{"formula": "IrSbS (010) surface", "sg": "Pca2₁, orthorhombic", "case": "t_film = 18.1 Å", "xc": "PBEsol", "γ_surf [J/m²]": 1.67}
{"formula": "YHOSe (100) surface", "sg": "P2₁/m, monoclinic", "case": "t_film = 5.1 Å", "xc": "PBEsol", "γ_surf [J/m²]": 0.50}
{"formula": "MnRh2Sb", "sg": "I4/mmm", "case": "(100) surface, 4.1 Å film", "xc": "r2SCAN+rVV10", "remark": "doubtful: it includes the strain energy of another functional's geometry", "γ_surf [J/m²]": 1.75}
{"formula": "FeRbO₆I (112̄0) surface", "sg": "P312, trigonal", "case": "t_film = 10.1 Å", "xc": "PBEsol", "γ_surf [J/m²]": 0.78}
{"formula": "Sn₄CdSe₅ (110) surface", "sg": "I4/mmm, tetragonal", "case": "t_film = 11.8 Å", "xc": "PBEsol", "γ_surf [J/m²]": 0.20}
{"formula": "Ni₂Pt₂W (110) surface", "sg": "C2/m, monoclinic", "case": "t_film = 9.5 Å", "xc": "r2SCAN+rVV10", "remark": "doubtful: it includes the strain energy of another functional's geometry", "γ_surf [J/m²]": 3.12}
{"formula": "VCsSSe₂ (100) surface", "sg": "P1̄, triclinic", "case": "t_film = 10.9 Å", "xc": "r2SCAN+rVV10", "remark": "doubtful: it includes the strain energy of another functional's geometry", "γ_surf [J/m²]": 0.34}
{"formula": "CsPdBr3", "sg": "C2/m", "case": "(010) surface, 16.1 Å film", "xc": "rev-vdW-DF2", "remark": "doubtful: it includes the strain energy of another functional's geometry", "γ_surf [J/m²]": 0.13}